Relaxed structures from a DFT study of the aqueous cleavage of the Ge-Si bond of GeH-Si at a corner of a ten-atom cage cut from silicon and capped with H, as on a (111) face, with Si elsewhere (a cluster model of SiGe) by OH⁻; 3 further explicit waters

They can include metastable forms and fragments. Learned potentials proposed many of the starting structures.

The reactants' complex (1 Ge, 23 H, 4 O and 9 Si atoms, charge -1, singlet), relaxed in B3LYP-D4 in a continuum of water:
37
pbc="F F F"
Si -2.636 -2.828 0.888
Si -0.562 -2.153 1.755
Si -0.837 -0.161 2.968
Si -1.745 1.519 1.602
Si -3.803 0.804 0.729
Si -3.515 -1.165 -0.516
Si -2.025 -0.756 -2.281
Ge 0.094 -0.051 -1.41
Si 0.941 -1.8 -0.011
Si -0.237 1.953 -0.142
O 4.019 1.326 -0.584
O 3.315 1.013 1.918
O 3.966 -0.768 -2.155
O 2.743 2.798 -2.338
H -2.471 -4.097 0.125
H -3.588 -3.09 2.004
H -0.037 -3.215 2.663
H -1.734 -0.406 4.132
H 0.481 0.291 3.497
H -1.951 2.756 2.411
H -4.761 0.555 1.843
H -4.38 1.871 -0.136
H -4.833 -1.612 -1.054
H -1.849 -1.993 -3.092
H -2.58 0.298 -3.175
H 1.055 0.211 -2.595
H 1.075 -3.046 -0.815
H 2.281 -1.451 0.526
H -0.763 3.027 -1.028
H 1.049 2.421 0.438
H 4.929 1.656 -0.57
H 3.567 1.142 0.941
H 2.368 1.204 1.962
H 3.098 -0.714 -2.583
H 3.993 0.038 -1.537
H 2.102 2.19 -2.734
H 3.232 2.234 -1.648

The products' complex (1 Ge, 23 H, 4 O and 9 Si atoms, charge -1, singlet), relaxed in B3LYP-D4 in a continuum of water:
37
pbc="F F F"
Si -1.213 0.942 -1.776
Si 0.544 2.165 -0.814
Si 2.466 1.772 -2.103
Si 3.007 -0.512 -2.196
Si 1.169 -1.745 -2.981
Si -0.757 -1.359 -1.697
Si -0.408 -2.147 0.495
Ge -0.362 -0.342 2.092
Si 0.965 1.555 1.423
Si 3.767 -1.307 -0.124
O -2.041 0.239 2.268
O -3.206 -0.221 4.554
O -2.567 2.713 1.632
O -3.871 -0.812 0.728
H -1.349 1.35 -3.204
H -2.505 1.252 -1.103
H 0.221 3.62 -0.889
H 2.24 2.253 -3.497
H 3.619 2.534 -1.546
H 4.135 -0.687 -3.16
H 1.503 -3.198 -2.974
H 0.914 -1.35 -4.396
H -1.892 -2.099 -2.323
H -1.517 -3.072 0.859
H 0.848 -2.946 0.52
H 0.144 -0.876 3.468
H 0.627 2.704 2.309
H 2.424 1.3 1.58
H 4.16 -2.737 -0.241
H 2.721 -1.195 0.919
H 4.954 -0.527 0.317
H -3.793 -0.973 4.39
H -2.741 -0.059 3.666
H -2.347 1.751 1.866
H -2.829 2.683 0.701
H -3.141 -0.408 1.303
H -3.888 -0.261 -0.067

An intermediate (1 Ge, 23 H, 4 O and 9 Si atoms, charge -1, singlet), relaxed in B3LYP-D4 in a continuum of water:
37
pbc="F F F"
Si 1.222 -3.47 0.948
Si 1.311 -1.691 2.473
Si -0.752 -1.459 3.566
Si -2.5 -1 2.071
Si -2.563 -2.859 0.642
Si -0.558 -3.142 -0.542
Si -0.089 -1.313 -1.938
Ge 1.254 0.418 -0.944
Si 1.942 0.277 1.357
Si -2.141 1.012 0.881
O 0.292 1.997 -1.118
O -0.214 2.578 -3.724
O 1.841 4.18 -0.666
O 1.835 4.518 -3.477
H 1.025 -4.749 1.686
H 2.509 -3.577 0.201
H 2.377 -1.977 3.481
H -0.99 -2.715 4.339
H -0.608 -0.366 4.574
H -3.748 -1.12 2.902
H -3.663 -2.727 -0.36
H -2.823 -4.13 1.384
H -0.671 -4.343 -1.425
H 0.658 -1.815 -3.127
H -1.338 -0.681 -2.44
H 2.469 0.739 -1.849
H 3.431 0.362 1.373
H 1.426 1.484 2.058
H -2.408 1.937 2.063
H -3.535 1.073 0.267
H -0.093 2.321 -2.774
H 1.14 3.853 -3.677
H 0.021 1.784 -4.226
H 1.326 4.853 -0.195
H 1.232 3.401 -0.747
H -0.516 1.857 -0.541
H 1.897 4.489 -2.498
